[r2SCAN] Ir₆VTi₅(001) slab (No. 71), 12.1 Å thick film: density of states within about 0.2 eV of the Fermi level = 0.747 states/eV per atom, spin polarisation near the Fermi level = 1.74 %, largest spin moment on one atom = 1.605 μB
[HLE17] CrClBr₂ (No. 12), 2D slab, 2 ML: largest spin moment on one atom = 3.311 μB
[BLYP] HfCu4Zn4 (I4/mmm), In substituting for Zn, 1 in 12 (remark: doubtful: it includes the strain energy of another functional's geometry): substitution energy = 0.45 eV
[HISS] AlCo₂FeC (No. 10), Ni_Fe, 1/6 substitution (remark: doubtful: the cell isn't fully relaxed): density of states within about 0.4 eV of the Fermi level = 0.134 states/eV per atom, spin polarisation near the Fermi level = 46.26 %, net spin moment of the cell = 30.07 μB, largest spin moment on one atom = 2.522 μB
[r2SCAN] Ni₂HfSi₂ (No. 139): lattice constant a = 3.722 Å, lattice constant c = 9.610 Å, density = 8.783 g/cm³, mean distance to the nearest neighbour = 2.370 Å, shortest distance between two atoms = 2.244 Å
[r²SCAN+SOC] Mo₂Ta₅(001) slab (No. 12), 7.2 Å thick film: density of states within about 0.2 eV of the Fermi level = 1.023 states/eV per atom
[MS-PBEl] NiCuCs₂As₂ (No. 1) (remark: doubtful: it includes the strain energy of another functional's geometry): energy of mixing from CsCuAs and CsNiAs in the C2/m structure = 9.027 meV/atom
[r2SCAN] ZnPSeS2, sheet: lattice constant a = 6.134 Å, lattice constant b = 10.46 Å, height between the outermost atoms = 3.443 Å
[HSE06] PtCoSe₄ (No. 10): density of states within about 0.2 eV of the Fermi level = 0.228 states/eV per atom
[HSE06] SnCa₂S₂O₂ (No. 55): volume = 18.0 Å³ per atom
[HSEsol] RhPd₃Y₂Ge₄ (No. 115), neutral Pd_Ge (site 2 of 3), 40-atom simulation cell: density of states within about 0.4 eV of the Fermi level = 0.389 states/eV per atom
[r2SCAN] CuPt₂ (No. 2), neutral V_Cu (next to 2 Cu and 10 Pt), 36-atom simulation cell: density of states within about 0.4 eV of the Fermi level = 0.849 states/eV per atom